First-principles data

| Compound | Symmetry | System | Theory | Remark | Vacuum work function [eV] |
|---|---|---|---|---|---|
| Rh3Sc | Pm-3m | (311) slab, 7.0 Å film | PBEsol | - | 4.23 |
| ZnNiHf2N | P4/nmm | (100) slab, 10.2 Å film | HSE12 | - | 3.77 |
| Ag2Au | Immm | (100) slab, 10.0 Å film | PBEsol | - | 4.61 |
| Al4CoTi | Amm2 | (010) slab, 9.8 Å film | LDA | - | 4.14 |
| ZnCo6Ti5 | Immm | (001) slab, 18.6 Å film | r2SCAN | doubtful | 4.47 |
| Au2Nb | P6/mmm | (11-20) slab, 4.6 Å film | HLE17 | doubtful: the run may have ended in a false, metastable or unconverged electronic or spin state | 5.50 |
| WRuO4 | Cmmm | (100) surface, 10.2 Å film | r2SCAN | - | 5.73 |
| Zr6CO2 | P-31m | (10-10) slab, 19.5 Å film | N12 | - | 2.83 |
| CeCoSb2 | P4/nmm | (101) surface, 7.8 Å film | r2SCAN+SOC | doubtful | 4.34 |
| Pd3Ca2Sb | P6_3/mmc | (10-10) slab, 14.5 Å film | TASK | - | 2.44 |
| CuPt3 | R-3m | (10-10) slab, 3.9 Å film | N12 | - | 5.24 |
| Sc5As4Se | I4/m | (110) slab, 12.1 Å film | LDA | - | 4.04 |
| Rh5Cr | Cmmm | (010) slab, 16.8 Å film | r2SCAN+rVV10 | - | 5.00 |
| AlCu6 | R-3m | (0001) slab, 14.3 Å film | WC | - | 4.77 |
| IrTiHf2O8 | - | (010) slab, about 10 Å thick ({110} on the underlying tetragonal axes), with Se for the outermost O | LDA | - | 5.48 |
| Ca6Sn2O | Fm-3m | (111) surface, 22.5 Å film | revTPSS | - | 3.28 |